Computed values

| Compound | Symmetry | Functional | Result |
|---|---|---|---|
| Ba3CaPt2 | C2/m | r²SCAN+rVV10 | resistivity times mean free path along worst axis 59.7 ×10⁻¹⁶ Ω m² |
| Ti2PdCu | P4/mmm | r²SCAN | nearest neighbours (Ti–Cu) 2.75 Å; nearest neighbours (Ti–Pd) 2.75 Å |
| KCu2MoBr8 | P-1 | HSE06 | theoretical band gap 1.3 eV |
| Ta4AlGe | P4/mcc | r²SCAN | permittivity at 633 nm (ε1) 7.0; permittivity at 633 nm (ε2) 23 |